Computed values

compound; space group; system; theory; MLIP-based SCPH anharmonicity σ at T = 300 K excluding zero-point fluctuations
Y2Ti3O9; Cc; temperature: 300; PET-MAD, anharmonic (SCPH), on a structure that the potential relaxed and DFT didn't; 0.24